HISS predicts that the (La_Hf + V_O) complex in monoclinic HfO2 (space group P2_1/c, #14) (O site type: 3 × Hf at mean 2.08 Å, spin polarization 1 μB at q = +2 and 0 μB at q = +1) (remark: from an extrapolated curve; such values missed their lab check) has a structural relaxation energy of the q = +2 state from the atomic positions of the q = +1 state of 1.35 eV and a mean number of phonons emitted (Huang–Rhys factor) on relaxing in charge state +2 from the charge +1 geometry of 45.